## rhombohedral Y8CTe4S3 in R-3m
r²SCAN results
Y 4d orbital occupancy per atom: 2.1
C 2p orbital occupancy per atom: 3.4
occupied C 2p band centre relative to EF: -2.61 eV
Te 5s orbital occupancy per atom: 1.6
occupied Te 5s band centre relative to EF: -12.33 eV
Te 5p orbital occupancy per atom: 4.6

## Ag2SnAsTe4 in P2/m
r2SCAN+rVV10 results
avg. Bader charge (Ag): 0.19 e
avg. Bader charge (Sn): 0.75 e
avg. Bader charge (As): 0.18 e
avg. Bader charge (Te): -0.33 e

## IrPd2Al2 in Cmmm
r²SCAN results
D(EF): 0.16 per eV per atom

## Cs3Ag3As2 in R-3m
r2SCAN+rVV10 results
me*: 0.43 m0